{"compound": "gaseous Si(CH3)3(NHNH2)", "method": "ωB97X-D3(BJ)", "electric dipole moment [D]": 1.66}
{"compound": "gaseous Ir(EtCp)(CO)2", "method": "PBE0-D3(BJ)", "μ [D]": 4.18, "E(HOMO) [eV]": -5.92, "theoretical HOMO-LUMO gap [eV]": 5.24, "zero-point energy (ZPE) [kJ/mol]": 416.0, "S°(298 K) [J/(mol K)]": 464}
{"compound": "gaseous Si(CH3)2(N(CH3)2)(OSiF(OSiH3)2)", "method": "ωB97X-D3(BJ)", "electric dipole moment [D]": 3.14}
{"compound": "an isolated pair of neutral H and La atoms", "system": "lowest electronic state found, positive if the La end is positive", "method": "scalar-relativistic r²SCAN", "dipole moment at R = 0.25 Å [D]": 0.88, "dipole moment at R = 0.3 Å [D]": 1.04, "dipole moment at R = 0.35 Å [D]": 1.24, "dipole moment at R = 0.4 Å [D]": 1.38, "dipole moment at R = 0.45 Å [D]": 1.21, "dipole moment at R = 0.5 Å [D]": 0.15}
{"compound": "gaseous NbBr", "method": "PBE0-D3(BJ)", "molecular dipole moment [D]": 3.88, "orbital energy of the HOMO [eV]": -5.38, "theoretical HOMO–LUMO gap [eV]": 2.72, "zero-point energy (ZPE) [kJ/mol]": 1.7, "S°(298 K) [J/(mol K)]": 270, "harmonic frequency of the strongest IR band [1/cm]": 277}
{"compound": "gaseous ZrHF3", "method": "ωB97X-D3(BJ)", "electric dipole moment [D]": 0.03}
{"compound": "gaseous Ru(SiH2Cl)(dmbd)Cl(CO)2", "system": "dmbd: 2,3-dimethylbutadiene", "method": "ωB97X-D3(BJ)", "electric dipole moment [D]": 7.50}
{"compound": "gaseous FeI(CO)", "system": "name: carbonyliodoiron", "method": "ωB97M-V without VV10//ωB97X-D3(BJ)", "electric dipole moment [D]": 3.45}
{"compound": "gaseous GeCl4(NH2Me)", "method": "PBE0-D3(BJ)", "molecular dipole moment [D]": 6.08, "orbital energy of the HOMO [eV]": -8.41, "theoretical HOMO–LUMO gap [eV]": 6.10, "zero-point energy (ZPE) [kJ/mol]": 194.1, "S°(298 K) [J/(mol K)]": 437, "harmonic frequency of the strongest IR band [1/cm]": 416}
{"compound": "an isolated pair of neutral Ga and Br atoms", "system": "lowest electronic state found, positive if the Br end is positive", "method": "scalar-relativistic r²SCAN", "dipole moment at R = 0.6 Å [D]": 1.84, "dipole moment at R = 0.7 Å [D]": 1.11, "dipole moment at R = 0.8 Å [D]": 1.55, "dipole moment at R = 0.9 Å [D]": 2.09, "dipole moment at R = 1 Å [D]": 2.47, "dipole moment at R = 1.1 Å [D]": 2.71}
{"compound": "S + Te system (two neutral atoms in free space)", "system": "lowest electronic state found, positive if the Te end is positive", "method": "scalar-relativistic r²SCAN", "remark": "the basis may hold a barely bound electron too tightly", "dipole moment at R = 0.4 Å [D]": -2.64}
{"compound": "gaseous MoO2(OSiH3)Br", "method": "ωB97X-D3(BJ)", "electric dipole moment [D]": 2.68}